Within RPBE, F(ads) on bare Ti(0001), atomic adsorption (adsorbate surface density 0.84 × 10¹⁸ m⁻²) (remark: the slab's magnetism is unchecked) is found to have a shortest F-Ti bond length between adsorbate and surface of 2.12 Å.